{"formula": "bare monoclinic ZrO2(-111)", "case": "surface Zr atom (bonded to 6 O, and to Xe of the adsorbate; 1.2 Å below the adsorbate-free surface's top heavy atom) beside reacted XeF2 (split into Xe (on Zr) and 2 × F (on Zr)), coverage 0.75 per nm²", "xc": "PBEsol ΔSCF on r²SCAN+rVV10 geometries", "remark": "its lab check passed, but had no case like this; other products may be lower; less sure for a transition metal in a compound", "core-level Zr 3d5/2 binding-energy shift (relative to the substrate's own line) [eV]": 0.08}